Simulation summary

We ran r2SCAN + transition-state theory with r2SCAN vibrations on a single Mo adatom on the Si-terminated C11b MoSi2(112) surface (terminating atoms displaced, lowest energy found at the periodicity of the truncated bulk) (remark: this method missed its lab check on pure metals' adatoms; a lower path may exist; may depend on the cell's size; uses lower magnetic states in which it wasn't relaxed; this form of the face wouldn't be stable in equilibrium; may not be converged with the cell's size) and found that its base-10 logarithm of the surface mass-transport coefficient δD in cm³ s⁻¹ across [11-1] at 100 °C, stoichiometric material is -60.5, its base-10 logarithm of the surface mass-transport coefficient δD in cm³ s⁻¹ across [11-1] at 300 °C, stoichiometric material is -42.2 and its base-10 logarithm of the surface mass-transport coefficient δD in cm³ s⁻¹ across [11-1] at 400 °C, stoichiometric material is -37.1.
We ran rev-vdW-DF2 on Al(N(CH3)2)3 adsorbed on Al-terminated RuAl(100) precovered with 16.1 O per nm² (A = 1.61 nm²) (remark: the surface itself rearranges; the layer rearranges into a lower form than its reference; may include a further rebuilding of the surface) and found that its shortest Al(adsorbate)–Al(surface) bond length is 2.85 Å, its nearest surface Al distance from adsorbate N is 2.02 Å, its maximum Al–N bond distance in the adsorbate is 2.00 Å and its maximum C–N bond distance in the adsorbate is 1.51 Å.
When CH3O adsorbed on Mo(321) precovered with 3.0 (CH3)3CN per nm² (1.67 nm² cell) is calculated with rev-vdW-DF2 (remark: this method missed its lab check on clean surfaces; the layer has a lower arrangement that the search missed; the search may have missed a lower arrangement of the layer), the ΔE_f (vs. CH4(g), H2O(g), H2(g)) is -0.64 eV.
We ran RPBE//r2SCAN+rVV10 on the reaction GaBr2* + F* + SiBr4(g) → GaBr3* + SiFBr3(g) at the added Ga atom (originally bonded to 6 F) on GaF3(01-12) + 1 GaF3 unit (cell area 2.01 nm²) (remark: not checked against measurements; a state may be metastable) and found that its ΔE_uptake of the ligand is -0.55 eV.
We ran HSE06 on Sn on Ga's site next to interstitial H in zinc-blende GaAs (F-43m) (charge +1, spin 1/2, about C3v symmetry, nucleus: Sn with 4 As at 2.60 to 2.95 Å, part of the defect and with the most spin) (remark: this charge is never the stable one; the isotropic part lacks core polarization) and found that its isotropic component of the tin-119 hyperfine tensor is -4068 MHz and its ¹¹⁹Sn dipolar hyperfine coupling T (A∥ = a_iso + 2T) is -290 MHz.
We ran r2SCAN+rVV10 on the reaction HF(g) → HF(surface, split or whole) on SrO-terminated tetragonal SrTiO3 (001), originally clean, after adsorbing 0.8 HF per square nanometre (cell area 1.21 nm²) (remark: not checked against measurements) and found that its ΔE_r averaged over coverage from 0 to this value is -2.32 eV.
When the reaction Ir(acac)3* + O* → Ir(CH3C(O)CC(CH3)O)(acac)2* + OH* on Ir(211) precovered with 5.5 O per nm² (1.82 nm² cell, acac: acetylacetonate) is calculated with harmonic transition-state theory on r2SCAN+rVV10//rev-vdW-DF2 (remark: the same calculation in rev-vdW-DF2 missed its lab check on clean surfaces' barriers; the layer rearranges into a higher form than its reference, and a lower one may exist; the search may have missed a lower arrangement of the layer; may be too fast, as any rise to the separated fragments isn't counted), the log10 of the site-normalized forward rate constant in s⁻¹ at unit coverages, 200 °C is 3.9, the log10 of the site-normalized forward rate constant in s⁻¹ at unit coverages, 300 °C is 5.6 and the log10 of the site-normalized forward rate constant in s⁻¹ at unit coverages, 400 °C is 6.8.
We ran LDA on a bilayer of α-In2Se3-type In2S3 (fourfold side down) on α-In2Se3-type In2S3 (fourfold side up) sliding from AcBbA BcCaB to AcBbA CaAbC stacking (at -4% biaxial strain, sites lettered from the bottom, anions in capitals) (remark: the same calculation in r2SCAN+rVV10 missed its lab check; a layer's own planes slip at some shifts, so it may keep its form only by symmetry) and found that its shear domain wall width (Frenkel-Kontorova model) is 4.01 nm.
We ran r2SCAN on Pt on Zn's site in zinc-blende ZnSe (F-43m) and found that its r_min(Pt–Se), charge state q = 0 is 2.47 Å, its Δr(Pt) from the lattice site, q = 0 is 0.29 Å, its r_min(Pt–Se), charge state q = -1 is 2.49 Å, its Δr(Pt) from the lattice site, q = -1 is 0.19 Å, its r_min(Pt–Se), charge state q = -2 is 2.40 Å and its Δr(Pt) from the lattice site, q = -2 is 1.18 Å.
When the band of the symmetric C-H stretch of CH3 bonded to N (5 modes per cell) at the reacting site after the step O-H* + Hf(NMe2)4 → O-Hf(NMe2)3* + HNMe2 on OH/H-terminated AlN(10-10) (one OH on each surface Al, one H on each surface N) (simulation cell of 0.9 nm²) is calculated with r2SCAN+rVV10 (remark: not checked against measurements; noisy force constants; the product may have lower forms), the IR intensity per cell from the dynamic dipole normal to the surface is 94 km/mol.
We ran r2SCAN on r2SCAN+rVV10 geometries on a C atom (in C2H6N; bonded to 3 H and N; one of 2 alike) of the adsorbed product of the step Zr(NMe2)4 → Zr(NMe2)3* + NMe2* on bare wurtzite ZnO(10-10) (coverage 0.75 per nm²) (remark: the product may have lower forms) and found that its ground-state QTAIM charge of C is 0.33 e, its C Bader charge (core-hole state, incl. hole charge) is -0.75 e, its change in adsorbate Bader electron population from the ground state to the core-hole state (overestimates electron transfer) is 0.20 and its range (max − min) of C 1s shifts over like atoms in the initial-state approximation is 0.14 eV.
We ran r2SCAN+rVV10 on c-CeO2(100) (fluorite, Fm-3m, free-standing slab, 6 cation layers) (adsorbate: O as peroxide, atoms added per face per cell: 1, cell area: 29 Å²) (remark: not checked against measurements) and found that its (d_1,2 − d_bulk)/d_bulk for cation planes numbered from the surface (mean over both sides of the slab) is 0.3 %, its (d_2,3 − d_bulk)/d_bulk for cation planes numbered from the surface (mean over both sides of the slab) is 0.3 % and its (d_3,4 − d_bulk)/d_bulk for cation planes numbered from the surface (mean over both sides of the slab) is 0.1 %.
When an O atom (bonded to C and Si, and to Ti of the surface; O-C 1.42 Å, O-Si 1.71 Å, O-surface Ti 2.27 Å) of intact adsorbed Si(nPr)(OMe)3 on bare TiN(100) (coverage 0.56 per nm²) is calculated with PBEsol ΔSCF on r2SCAN+rVV10 geometries (remark: not checked against measurements; the hole is probably overscreened in this small cell), the core-level O 1s binding-energy shift (relative to O bonded to C and Si in gaseous Si(nPr)(OMe)3, after adding the adsorbate-free surface's work function) is -1.47 eV.
When interstitial H (charge -1; 1.2 Å into the amorphous SiO2 from the interface; nearest its centre are H at 0.0 Å, O at 1.0 Å and O at 1.5 Å) in a stack of SiO2-covered 4H-SiC(1-100) is calculated with PBEsol on HSE06 geometries (remark: atoms' shifts narrowly missed their lab check; one small model of the interface; its carriers may lie in a trap of the stack's own; atoms move off their sites; the H stays a proton, with its electrons on the stack's own atoms), the change in O 1s binding energy on introducing the defect (initial-state model, single atom, lower in value of 2 kinds of site 3.1 Å from the defect centre) is -0.69 eV, the initial-state O 1s BE shift due to the defect for the atom with the higher of 2 distinct values 3.1 Å from its center is -0.32 eV, the initial-state contribution to the defect-induced O 1s binding-energy shift of an atom 3.3 Å from the defect's center is -0.93 eV and the initial-state contribution to the defect-induced Si 2p binding-energy shift of an atom 3.5 Å from the defect's center is -0.35 eV.
We ran r2SCAN+rVV10 on a Cl atom (bonded to 4 Cu of the surface) of reacted SiCl4 (split into Cl3Si (on Cu) and Cl (on Cu)) on uncovered (100) face of copper (surface coverage 0.99 nm⁻²) (remark: other products may be lower) and found that its shortest adsorbate–surface Cl–Cu distance is 2.43 Å, its longest Cl–Cu(surf) bond length is 2.47 Å and its height relative to the topmost heavy atom of the surface before adsorption is 1.7 Å.
We ran PBEsol ΔSCF on r2SCAN geometries on a pair made of Ca at the Ga position and Ge at the Ga position in monoclinic Ga2O3 (charge 0, on the Ga site with 6 O at 1.94 to 2.07 Å and the Ga site with 4 O at 1.84 to 1.87 Å, atom: Ge with 4 O at 1.73 to 1.78 Å, part of the defect) (remark: such values missed their lab check) and found that its Ge 2p core-level shift with respect to Ge_Ga in the +1 charge state is -0.41 eV.